Calculated properties

We ran DFT-r2SCAN on an O atom (neighbours In at 2.10 Å (which has 5 O), In at 2.13 Å (5 O), In at 2.18 Å (6 O); 2.51 Å from the defect) at interstitial H (charge -1; as H on metal; nearest metals Zn at 1.7 Å, Zn at 1.7 Å, Ga at 2.2 Å, In at 2.8 Å and In at 3.0 Å) in amorphous InGaZnO4 (remark: not checked against measurements; a learned potential made the glass; usually not the lowest form at this charge; without the cell's charged background, about 0.2 eV higher per unit of positive charge; with the core hole its sign may differ) and found that its initial-state O 1s binding energy relative to the average for oxygen in the defect-free film is -0.90 eV and its initial-state O 1s core-level binding energy shift relative to the same atom in the defect-free structure is -0.73 eV.

We ran DFT-r2SCAN on the Σ29 (423)[11-2] symmetric tilt grain boundary in bcc Nb (remark: not checked against measurements) and found that its interfacial work of separation is 3.92 J m-2.

When the reaction AlCl* + H* → Al* + HCl* on Rh(111) is calculated with harmonic transition-state theory on optB88-vdW//rev-vdW-DF2 (remark: the same calculation in rev-vdW-DF2 missed its lab check on barriers), the log10(k_f/s⁻¹) at 200 °C, per site at unit coverages is -7.7, the log10(k_f/s⁻¹) at 300 °C, per site at unit coverages is -3.9, the log10(k_f/s⁻¹) at 400 °C, per site at unit coverages is -1.2 and the log₁₀(k_−1/s⁻¹), reverse step, per site with θ = 1 for each reacting adsorbate, T = 300 °C is 12.8.

When the reaction OH(surface) + HF(g) → F(surface) + H2O(g) on hydroxylated bixbyite In2O3(111) [3.4 bridging OH nm⁻², 0.6 OH nm⁻² → F] (1.78 nm² supercell) is calculated with rev-vdW-DF2//r2SCAN+rVV10 (remark: not checked against measurements), the integral reaction energy at this coverage, averaged from zero coverage is -0.38 eV.